According to r2SCAN+rVV10, clean InP(110) with adsorbed AlCl3 (molecular adsorption, coverage 0.68 nm⁻²) (remark: this method missed its lab check; counts from the monomer, though the vapour can be largely dimers) has an adsorption energy (negative if bound) of -2.39 eV.

According to r2SCAN ΔSCF on r2SCAN+rVV10 geometries, a surface Hf atom (bonded to 6 O, and to N of the adsorbate; 1.8 Å below the adsorbate-free surface's top heavy atom) beside intact adsorbed 1,2,4-triazole on hydroxylated (-111) surface of monoclinic HfO2 with 2.3 terminal and 2.3 bridging OH groups per nm² (coverage 0.76 × 10¹⁴ cm⁻²) (remark: its lab check passed, but had no case like this; its calibration, in a metal, may not carry over; less sure for a transition metal in a compound) has a core-level Hf 4f7/2 binding energy (from the vacuum level of the adsorbate-free surface, calibrated to one measured line) of 21.44 eV.

According to RPBE//rev-vdW-DF2, the reaction Al(N(CH3)2)2* → Al(N(CH3)2)* + N(CH3)2* on Al-terminated Al3Ti(110) has an activation barrier from the adsorbed reactant of 1.12 eV.

According to r2SCAN meta-GGA, a random zinc-blende Zn0.667Be0.333Se alloy has a lattice constant a of 5.497 Å, a mean Be-Se bond length of 2.271 Å and a mean Se-Zn bond length of 2.440 Å.

According to rev-vdW-DF2, CH3O adsorbed on Co/Si-terminated CoSi2(110) (remark: this method missed its lab check) has a formation energy (against CH4(g), H2O(g) and H2(g)) of -0.17 eV.

At the r2SCAN meta-GGA level, C at an interstitial site adjacent to substitutional Sn in diamond cubic silicon in Fd-3m (charge state 0, Cs symmetry) shows a mean distance from C to 3 Si neighbours (for the defect's C, 64-site cell, one k-point) of 1.768 Å and a net spin moment of 0 μB.

According to B3LYP-D4/C-PCM, F⁻ attack on a Si(GeH3)F2-GeH3 cluster representing SiGe with Si–Ge bond rupture in aqueous medium (explicit solvation by 3 further H2O, 1 mol dm⁻³ etchant, by an associative mechanism) (remark: this method missed its lab check; ωB97M-V's barriers for Ge and SiGe are far above those from measured etch rates) has a Gibbs energy rise at 25 °C (between the two points that set ωB97M-V's barrier) of 54.5 kJ/mol.

At the RPBE//rev-vdW-DF2 level, the reaction Ti(CH3)2Cp2* → Ti(cyclo[CCHCHCHCH])(CH3)2(Cp)* + H* on Si-terminated C49-TiSi2(021) (axes a < c < b) (remark: this method puts whole depositions too far uphill) shows a reaction energy (each species adsorbed separately) of 0.24 eV.

At the harmonic transition-state theory on optB88-vdW//rev-vdW-DF2 level, CCN* → CN* + C* on Al/Ir-terminated IrAl(110) (remark: the same calculation in rev-vdW-DF2 missed its lab check on barriers; the surface itself rearranges) shows a log10 of the forward rate constant in s⁻¹ (200 °C) of -0.4, a log10 of the forward rate constant in s⁻¹ (300 °C) of 1.9, a log10 of the forward rate constant in s⁻¹ (400 °C) of 3.6 and a log10 of the backward rate constant in s⁻¹ (300 °C, per site at unit coverages) of 2.8.

According to DFT-LDA, wurtzite GaN with Gd on 4.17% of the cation sites (stress-free, one quasi-random Ga46Gd2N48 cell, single domain) (remark: not checked against measurements) has an elastic constant C11 of 342 GPa, an elastic constant C12 of 137 GPa, an elastic constant C13 of 107 GPa, an elastic constant C33 of 372 GPa and an elastic constant C44 of 89 GPa.

At the r2SCAN + a Boltzmann size-effect model level, dinickel boride in I4/mcm ((110)-oriented single crystal, current direction [1-11], completely diffuse boundary scattering at the surfaces) (remark: not checked against measurements; its bulk resistivity comes from a calculation that missed its lab check) shows a thin-film resistivity at 295 K (5 nm thick) of 18.4 μΩ cm, a thin-film resistivity at 295 K (10 nm thick) of 13.7 μΩ cm and a thin-film resistivity at 295 K (20 nm thick) of 11.1 μΩ cm.

According to LDA on r2SCAN+rVV10 geometries, a free-standing (011) film of 8 cation layers cut from polar orthorhombic (Pca21) Hf0.5Zr0.5O2 (polar axis c, Hf and Zr in alternate planes, with 4 H2O taken up on each face and 1 × (H⁺ taken off on the positive face and H⁺ added on the negative face) per 37 Å² cell) (remark: not checked against measurements; some molecules are loosely bound and turn easily; sensitive to the arrangement of H) has a vacuum level at the polarization's positive face minus that at its negative face of 1.18 eV.

At the DFT (PBEsol) level, rutile TiO2 with 1 Zn for Ti and 1 O vacancy in 16 formula units (lowest arrangement found, stress-free, space group Cm, the ideal rutile cell's axes a ≤ b) (remark: the same calculation in PBEsol on the r2SCAN+rVV10 structure missed its lab check) shows an optical permittivity along a of 6.71, an optical permittivity along b of 6.71 and an optical permittivity along c of 7.92.

According to HISS, a missing In atom adjacent to a Li dopant on a Zn site in IGZO in P2/m (cation-ordered structure, In site coordinated by 6 O, average distance 2.19 Å, total magnetic moment 3 μB for q = +1 and 2 μB for q = 0) (remark: the same atoms are lower as another defect; such values missed their lab check) has a relaxation energy (charge +1, from the geometry of charge 0) of 1.21 eV, a Huang Rhys factor (charge +1, from the geometry of charge 0) of 36, an effective phonon energy (charge +1, along the +1/0 configuration coordinate) of 30 meV, a relaxation energy (charge 0, from the geometry of charge +1) of 1.52 eV, a Huang Rhys factor (charge 0, from the geometry of charge +1) of 42 and an effective phonon energy (charge 0, along the +1/0 configuration coordinate) of 33 meV.

At the transition-state theory on r2SCAN+rVV10 level, the reaction O-H* + HfI4 → O-HfI3* + HI on amorphous SiO2 with 4.1 OH per nm² (1.45 nm² cell, gas at 10 Pa) (remark: not checked against measurements; one patch of a glass that a learned potential made; the slab has a lower form) shows a Arrhenius activation energy of desorption of the gaseous product (250 °C) of 0.24 eV, a log10 of the prefactor of desorption of the gaseous product in s⁻¹ (250 °C) of 15.2 and a log10 of the rate constant of desorption of the gaseous product in s⁻¹ (250 °C) of 12.8.

According to DFT (PBEsol), α-LiBi (remark: not checked against measurements) has a product ρλ of resistivity and mean free path (constant mean free path, along a) of 8.38 ×10⁻¹⁶ Ω m², a product ρλ of resistivity and mean free path (constant mean free path, along c) of 14.6 ×10⁻¹⁶ Ω m² and a product ρλ of resistivity and mean free path (constant mean free path, averaged over directions) of 9.77 ×10⁻¹⁶ Ω m².

According to r2SCAN meta-GGA, 4H-SiC (space group P6₃mc) in which Te replaces 2.08% of the Si atoms (1.0×10²¹ cm⁻³) (neutral dopants periodically arranged on hexagonal sites (4 C neighbors, symmetry 3m), undoped lattice constants from r2SCAN, SOC omitted) (remark: not checked against measurements; another form is close in energy, and other methods may prefer it) has a calculated mean energy of the Te p level in the gap (above the valence band edge) of 1.85 eV, a calculated bottom of the Te p level in the gap (above the valence band edge) of 1.56 eV, a calculated top of the Te p level in the gap (above the valence band edge) of 1.93 eV, a filling of the Te p level in the gap of 100 % and a share on Te of the Te p level in the gap of 32 %.

At the rev-vdW-DF2 level, SiOCH(CH2N(CH3)2)(CH3) at the Ni/Si-terminated NiSi(111) surface shows a net Bader charge on the adsorbate of -0.01 e, a work function change on adsorption (one adsorbate per 1.16 nm²) of -1.26 eV and a highest harmonic wavenumber of the adsorbate of 3044 cm-1.

According to transition-state theory on HSE06-D3(BJ)//r2SCAN+rVV10, the reaction SiH2Cl2(g) → SiHCl2* + H* (dissociative adsorption; SiHCl2 goes to the C atom and H to the Si atom) at the two atoms of one dimer (bare Si and bare C) on clean Si(001)-2×1 (2.36 nm² cell) (remark: r2SCAN+rVV10 missed its lab check on barriers) has a log10 of the rate constant of crossing the barrier in s⁻¹ (from the adsorbed state, 800 °C) of 10.8 and a log10 of the rate constant of crossing the barrier in s⁻¹ (from the adsorbed state, 1000 °C) of 11.0.

At the DFT (PBEsol) level, La/Mo co-substituted Pca2₁ HfO2 (La on 6.25% of cation sites, Mo on 3.12% of cation sites) (stress-free boundary conditions, one quasirandom Hf29La2MoO64 simulation cell, whole-cell polarization switching that swaps polar and spacer layers) (remark: not checked against measurements) shows an energy of the reversed state relative to the start, with the dopants left in place of 4.0 meV per formula unit and a spontaneous polarization (half the charge switched along c) of 52.2 μC/cm².

According to RPBE//rev-vdW-DF2, the reaction SiCl3OH* → SiCl3* + OH* on Ru/Si-terminated CsCl-type RuSi(110) (remark: not checked against measurements) has a reaction energy (each species adsorbed separately) of -0.41 eV.

At the PBEsol on rescaled r2SCAN geometries level, decohesion at a (100) layer of antimony atoms substituting for copper in copper in Fm-3m (Sb coverage 3.92 atoms nm⁻² or 1 per 4 primitive 1×1 cells, no net cell charge, cleavage through a 1.79 Å interlayer gap) (remark: not checked against measurements) shows a change in the rigid work of separation per Sb atom (from the pure crystal's) of -1.34 eV, a peak traction (in rigid separation, estimated at r2SCAN's peak opening) of 19.7 GPa and a relative change in the peak traction (from the pure crystal's, estimated at r2SCAN's peak opening) of -21.0 %.

According to r2SCAN-D4//ωB97X-D3(BJ), the gas-phase dissociative electron attachment e⁻ + GaH(OEt) → Ga(OEt) + H⁻ (remark: not checked against measurements) has a thermochemical threshold energy at 0 K of 0.52 eV.

According to transition-state theory with Eckart tunneling on PW6B95-D3(BJ)//ωB97X-D3(BJ), the gas-phase protolysis MoH2Cp2 + HCl → MoHCp2Cl + H2 (remark: the same calculation in ωB97M-V missed its lab check on rates) has a log10 of the rate constant in cm³ molecule⁻¹ s⁻¹ (100 °C, high-pressure limit) of -26.3, a log10 of the rate constant in cm³ molecule⁻¹ s⁻¹ (200 °C, high-pressure limit) of -23.4, a log10 of the rate constant in cm³ molecule⁻¹ s⁻¹ (300 °C, high-pressure limit) of -21.5 and a log10 of the rate constant in cm³ molecule⁻¹ s⁻¹ (400 °C, high-pressure limit) of -20.1.